## interstitial H in amorphous In-W-Zn oxide (In:W:Zn = 3:1:2), charge +1, as a hydroxyl whose O is bonded to Zn at 2.01 Å, In at 2.27 Å, In at 2.39 Å, with the next O 2.01 Å from H
r²SCAN results
remark: a learned potential made the glass; this method's wavenumbers just missed their lab check
harmonic O-H stretch wavenumber: 3591 cm-1
O-H bond length: 0.975 Å
Bader charge of H: 0.60 e